[r2SCAN meta-GGA] SnSi3CGe3 (R3m), indium dopant on a tin site, 1 in 4: substitution energy = -0.11 eV
[HSE06 hybrid DFT] PdAuSb2 (P-3m1), (10-10) surface, 14.7 Å film: theoretical E_g = 0.00 eV
[DFT (PBEsol)] MgTiAuAg (F-43m), (110) surface, 6.8 Å film: workfunction = 4.11 eV
[PBEsol+DMFT] TiHf5C2N4 (P-3m1): maximum long-time d-shell magnetic moment in the paramagnetic phase = 0.067 μ_B, max. instantaneous d moment = 1.450 μ_B
[SCAN+rVV10] Y3PTe2 (P-3m1) (remark: doubtful: it includes the strain energy of another functional's geometry): E_f = -1.67 eV/atom
[r2SCAN meta-GGA] SnZrTe2S2, ultrathin sheet: workfunction = 5.54 eV
[HSE06 hybrid DFT] CuSrAsF (100) surface (P4/nmm), 10.2 Å film (remark: doubtful: it includes the strain energy of another functional's geometry): surface formation energy = 0.62 J/m2
[DSH] alumina (Pbcn), tellurium dopant on an aluminum site, 6.25% Te (remark: doubtful): theoretical largest eigenvalue gap in the neighborhood of the Fermi level = 3.466 eV; vs expt.: undoped Al2O3 (phase not stated): band gap 9.0 eV
[r2SCAN+D3(BJ)] silver iodide (P63mc): lattice constant a = 4.458 Å, c-axis lattice parameter = 14.87 Å
[HSE06 hybrid DFT] Mn3Si (Pmmn), (001) surface, 4.2 Å film (remark: doubtful: the cells may differ in a second way, such as a distortion that only some of them made, so their differences needn't come from the stated change): average DOS within approximately ±0.2 eV of the Fermi level = 0.346 states/eV per atom, DOS spin polarization near E_F = 25.47 %, maximum local spin moment = 3.934 μ_B
[rVV10+SOC] Si2CN4 (Pc), magnesium dopant on a silicon site, 1 in 8: total spin magnetic moment of the cell = 2 μ_B, maximum local spin moment = 0.238 μ_B, largest magnitude of the atomic orbital moment μ_L = 0.000 μ_B
[r2SCAN meta-GGA] CoMn2TiO6 (R3), Sn substituting for Mn (site 1 of 2), 1 in 8: total spin magnetic moment of the cell = 23 μ_B, maximum local spin moment = 4.400 μ_B
[HSEsol] PtNa2S2 (010) surface (Immm), 9.9 Å film: theoretical E_g = 0.77 eV
[r2SCAN meta-GGA] Ti2Zr2N3 (001) surface (C2/m), 5.1 Å film: average DOS within approximately ±0.2 eV of the Fermi level = 0.828 states/eV per atom
[vdW-DF2] inverse Heusler CoFe2Ge: average DOS within approximately ±0.4 eV of the Fermi level = 0.663 states/eV per atom, DOS spin polarization near E_F = -3.67 %, maximum local spin moment = 2.585 μ_B
[DFT (PBEsol)] BiGaSe3 (P-1), neutral Se vacancy (next to 3 Bi), 30-atom cell: theoretical largest eigenvalue gap in the neighborhood of the Fermi level = 0.454 eV, theoretical E_LUMO − E_HOMO = 0.454 eV
[PBEsol+DMFT] FePdAl2 (P4/mmm), (110) surface, 6.2 Å film: maximum long-time d-shell magnetic moment in the paramagnetic phase = 1.396 μ_B, max. instantaneous d moment = 2.048 μ_B, QP mass enhancement = 2.612
[r2SCANh] AlB2As2Sb (P3m1): average volume per atom = 18.2 Å³ per atom
[r2SCAN meta-GGA] AlAu2 (001) surface (I41/amd), 17.1 Å film: workfunction = 4.62 eV
[DFT-LDA] Y6CSe5 (C2/m): theoretical E_g = 0.00 eV
[mTASK] Al2Nb3ZrC2 (P3m1), nitrogen dopant on a carbon site (next to 3 Nb and 3 Zr), 1 in 8: average DOS within approximately ±0.4 eV of the Fermi level = 0.321 states/eV per atom
[r2SCAN+D4] Ga4In4As7Sb (Pm), neutral indium monovacancy (site 4 of 4), 32-atom cell, from the pure elements (remark: doubtful): defect formation enthalpy ΔH_f = 3.44 eV
[r2SCAN meta-GGA] CuMoTiZr (F-43m): average DOS within approximately ±0.4 eV of the Fermi level = 0.740 states/eV per atom
[r2SCAN meta-GGA] SnGe3SeTe3 (R3m), neutral Ge vacancy (site 2 of 3), 32-atom cell: mean outward relaxation of the nearest neighbours around the defect = 0.128 Å, largest host-atom relaxation distance = 0.390 Å